First-principles data

r2SCAN+rVV10 gives RbNa2As (space group Pmmn) a net magnetization of 0.00 μB/atom.
r2SCAN+rVV10 predicts that Mg₄Se₃Cl₂ (space group Fdd2) has a net magnetization of 0.00 μB/atom.
r2SCAN predicts that CsRbSi₄O₉ (space group P6₃) has an incompressibility of 100 GPa.
r2SCAN predicts that Y₂ScO₄ (space group Cmc2₁) has a volume of 12.8 Å^3/atom.
RPBE gives a (112̄0) slab of PtIn (space group P6₃/mmc) a CO adsorption energy (RPBE) of -0.99 eV.
r2SCAN+U predicts that Gd₇Cu₁₆MgO₃₂ (space group P1) has a formation energy of -1.80 eV per atom.
RPA on RPBE's orbitals, for PBEsol's lowest face predicts that ordered CoGaSn₀.₅Ge₀.₅ (space group R3m) has an E_surf (RPA) of 1.04 J m-2.
r2SCAN+rVV10 predicts that a neutral cadmium monovacancy (V_{Cd}) in ordered CdSnSb₀.₅As₁.₅ (space group C2) has a net moment change per monovacancy (ΔM_vac) of 0.00 μ_B.
r2SCAN predicts that Fe₅Co₉NiSi₅ (space group P2₁) has a shear modulus of 109 GPa and a Young's modulus of 280 GPa.
HSE06 gives Ba₂SrIn₂O₆ (space group I4/mmm) a formation energy of -2.23 eV per atom.
r2SCAN+rVV10 predicts that Ga₂MoO₆ (space group P4₂/mnm) has an incompressibility of 226 GPa.
G0W0 from r2SCAN predicts that GaOF (space group Pmmn) (atoms: as cut) has a calculated fundamental band gap from G₀W₀ of 6.18 eV.
r2SCAN+U predicts that Ni₃Mn₃V₄O₁₆ (space group R32) has a shear modulus of 57 GPa and a Young's modulus of 148 GPa.
r2SCAN predicts that ScGaGe (space group Cmcm) has a volumetric mass density of 5.62 g cm⁻³, an E_compound − E_competing phases of 54 meV/atom, a cohesive energy of 4.15 eV per atom and a DOS at the Fermi level of 0.39 per eV per atom.
r2SCAN predicts that Be₄ZrN₄ (space group P2/c) has a volume of 8.6 Å^3/atom.
r2SCAN gives the (130) surface of Li3GdI6 (space group C2/m) a surface energy of 0.13 J m-2.
r2SCAN predicts that Sr₂Bi₂O₅ (space group Pnma) has a shear modulus of 28 GPa and a Young's modulus of 72 GPa.
r2SCAN predicts that Pt₂Te (space group P6₃/mmc) has an incompressibility of 163 GPa.
r2SCAN predicts that HgV2TeO8 (space group P21/c) has a net magnetization of 0.00 μB/atom.
r2SCAN+rVV10 predicts that BaNbO₃ (space group Cmcm) has a net magnetization of 0.00 μB/atom.
r2SCAN gives Ba₂La₂Bi₃ (space group R3̄m) (remark: the magnetic order is undecided) a max. atomic moment of 0.05 μ_B and a μ0M of 0.04 T.
r2SCAN predicts that Sc₇Hg₂B₁₂ (space group P3̄m1) has a volumetric mass density of 5.72 g cm⁻³, an E_compound − E_competing phases of 22 meV/atom, a cohesive energy of 5.73 eV per atom and a DOS at the Fermi level of 0.38 per eV per atom.
r2SCAN+rVV10 predicts that silicon ditelluride (space group I4̄3m) (no spin) has a formation energy of -0.01 eV per atom.
r2SCAN gives SrCeGd₁₁Cu₃O₂₄ (space group P1) (remark: the magnetic order is undecided) a net magnetization of 0.17 μB/atom.
r2SCAN+rVV10 gives CsInSn₃Se₂S₆ (space group P3̄m1) a net magnetization of 0.00 μB/atom.
HSE06 gives Tl₂Ba₅F₁₂ (space group R3̄m) a calculated Eg of 4.23 eV.
r2SCAN gives VNiSi (space group P-62m) a volumetric mass density of 6.25 g cm⁻³, an E_compound − E_competing phases of -57 meV/atom, a cohesive energy of 5.27 eV per atom and a DOS at the Fermi level of 0.11 per eV per atom.
r2SCAN+rVV10 gives vanadium oxyphosphate (space group P4/n) an incompressibility of 56 GPa.
r2SCAN+rVV10 gives CsAg (space group Fm3̄m) a formation energy of 0.24 eV per atom.
HSE06 gives LuScAl2O6 (space group Pmn21) a calculated Eg of 6.82 eV.
r2SCAN gives B1 hafnium monocarbide (species: O2) a negative of the reaction energy for O₂ uptake of 9.23 eV per molecule and a gravimetric O₂ uptake in the first step of 16.8 %.
r2SCAN gives CeMoO₄Cl (space group C2/m) (remark: the magnetic order is undecided) a net magnetization of 0.00 μB/atom.